First-principles data

Compound	Space group	Case	Functional	Remark	Result
Sr2Au6ZnSi	R-3m	197Au Mössbauer parameters	r2SCAN	-	electric quadrupole splitting at the gold nucleus -2.49 mm/s; Au-site Vzz -23.1 ×10²¹ V/m²
Ba2SrWO6	R-3	O vacancy	DD-RSH-CAM	further charges may be stable	(0/+1) thermodynamic transition level below the conduction band edge 0.80 eV
RhIrAl4	C2/m	-	r2SCAN	-	asymmetry parameter of the electric field gradient at Rh 0.25; Ir-site Vzz -18.6 ×10²¹ V/m²; asymmetry parameter of the electric field gradient at Ir 0.32; modulus of the iridium nuclear quadrupole coupling e²Qq/h 367 MHz; highest pure quadrupole resonance frequency of iridium 187 MHz
PbS (100) (Fm-3m) deposited on NiO (100) (Fm-3m)	-	-	r2SCAN+rVV10 with HSE06 band edges	this method missed its lab check	CBO (PbS relative to NiO) -3.34 eV
CaNi2Pt	R-3m	-	r2SCAN + SOC	-	Ni orbital magnetic moment (spin quantization axis along a) 0.028 Bohr magnetons
BaPd2F8	C2/m	-	r2SCAN shifted to the HSE06 gap	-	Abbe number 7.5
LaNiIrSnP	P4/nmm	-	r2SCAN	-	Ir-site Vzz 0.60 ×10²¹ V/m²; asymmetry parameter of the electric field gradient at Ir 0.00; modulus of the iridium nuclear quadrupole coupling e²Qq/h 11.8 MHz; highest pure quadrupole resonance frequency of iridium 5.90 MHz
IrPt2Au	R-3m	197Au Mössbauer parameters	r2SCAN	-	electric quadrupole splitting at the gold nucleus 0.04 mm/s; Au-site Vzz 0.42 ×10²¹ V/m²; asymmetry parameter of the electric field gradient at Au 0.00
EuIrGa2	Cmcm	193Ir Mössbauer spectrum	r2SCAN	-	electric quadrupole splitting at the iridium nucleus 2.30 mm/s; Ir-site Vzz 14.8 ×10²¹ V/m²; asymmetry parameter of the electric field gradient at Ir 0.14
LiNbO3-type zinc metatitanate	-	substitutional Li impurity at the Zn site, optimal growth conditions for forming the defect	r2SCAN with HSE06 band edges	-	formation energy (EF = Eg/2) 0.10 eV
Cd5OS4	I-4m2	substitutional N impurity at the S site, crystallographic site 4f, (x, y, z) = (0, 0.5, 0.66)	HSE06	-	(-1/0) thermodynamic transition level above the valence band edge 0.75 eV; (-1/0) thermodynamic transition level below the conduction band edge 0.99 eV
La3CuSiSe7	P63	electron carriers	r2SCAN + SOC	-	Seebeck coefficient α for a doping density of 1e+21/cm³ at 300 K -19 uV/K
BiScO4	Cmmm	Zr on Sc's site, in equilibrium with the phases into which the crystal would decompose	r2SCAN with HSE06 band edges	further charges may be stable	E_form at the VBM (q = 0) 0.26 eV
Rb2Cu(O2)Cl4	I4/mmm	-	HSE06	-	calculated smallest direct band-gap energy Eg,dir 3.11 eV
FeAlW2O8	P-1	-	r2SCAN	-	Weiss constant θ 24 K
Ti2Mn3Al	P63/mmc	-	r2SCAN	The state that began with all its spins parallel has lost its moments, and lies 181 meV per spin above this order in r2SCAN, which is far more than parallel spins do in the model. So its spins don't follow the model, and none of these values can be relied on	mean spins by Hirshfeld partitioning (Mn) 2.85 μB
K2Na(NH2)3	P42/m	holes	HSE06 + SOC	The holes are so heavy that they may hop rather than move in bands, which the calculation assumes	(S²σ/τ)_max at T = 300 K 3.5 ×10¹⁰ W/(m K² s)
La6CoIrAu2	P21/c	-	r2SCAN	-	Ir-site Vzz -11.6 ×10²¹ V/m²; asymmetry parameter of the electric field gradient at Ir 0.66
MgMnAu2	P4/mmm	-	r2SCAN	-	Au-site Vzz -9.27 ×10²¹ V/m²; asymmetry parameter of the electric field gradient at Au 0.52; modulus of the gold nuclear quadrupole coupling e²Qq/h 123 MHz; highest pure quadrupole resonance frequency of gold 64.0 MHz
Mn2PaNbO8	P1	-	r2SCAN+U	-	separation of the two highest valence bands in the VBM spin channel 0.01 eV
GaAl2N3	Cc	-	r2SCAN	-	refractive index for light polarized at θ = 40° from z and φ = 180° from x 2.152; refractive index for light polarized at θ = 50° from z and φ = 0° from x 2.154
Nb2Fe3Ir	P63/mmc	-	r2SCAN + SOC	-	orbital magnetic moment of niobium with spins along c 0.019 Bohr magnetons; Nb orbital magnetic moment (spin quantization axis along a) 0.009 Bohr magnetons
Ba6RhPd2Pt	R3	-	r2SCAN	-	Pt-site Vzz -6.03 ×10²¹ V/m²; asymmetry parameter of the electric field gradient at Pt 0.00
Ta2PdS6	C2/m	Pd vacancy	HSE06	further charges may be stable	(0/+2) thermodynamic transition level above the valence band edge 0.21 eV; (0/+2) thermodynamic transition level below the conduction band edge 0.10 eV